Calculated properties

We ran HSE06 hybrid DFT on KGaTe₂ (I4/mcm) and found that its theoretical min. direct gap is 1.64 eV and its bandgap calculated with spin–orbit coupling (SOC) is 1.20 eV.
We ran HSE06 hybrid DFT on Cu₂SiSe₂S (Cc) and found that its theoretical min. direct gap is 1.74 eV, its bandgap calculated with spin–orbit coupling (SOC) is 1.72 eV, its ρ is 4.83 g cm⁻³ and its E_hull (compound itself excluded from the hull) is 30 meV per atom.